First-principles data

the reaction N2H4* → NH2NH* + H* on Mo(110) precovered with 10.7 F per nm², 1.12 nm² cell
functional: harmonic transition-state theory on optB88-vdW//rev-vdW-DF2
remark: the same calculation in rev-vdW-DF2 missed its lab check on clean surfaces' barriers; the layer has a lower arrangement that the search missed; the layer rearranges into a higher form than its reference, and a lower one may exist
decadic logarithm of the forward rate coefficient in s⁻¹ at 200 °C: 2.3
decadic logarithm of the forward rate coefficient in s⁻¹ at 300 °C: 4.2
decadic logarithm of the forward rate coefficient in s⁻¹ at 400 °C: 5.6
log10 of the reverse rate coefficient in s⁻¹ per surface site at 300 °C, for unit coverages of the reacting species: -2.4

elementary step CCHO* + O* → CCO* + OH* on Ru(10-15)
functional: harmonic transition-state theory on RPBE//rev-vdW-DF2
log10(k_f/s⁻¹) at 200 °C, per site at unit coverages: -8.7
log10(k_f/s⁻¹) at 300 °C, per site at unit coverages: -4.9
log10(k_f/s⁻¹) at 400 °C, per site at unit coverages: -2.1
log10 of the reverse rate coefficient in s⁻¹ per surface site at 300 °C, for unit coverages of the reacting species: -2.9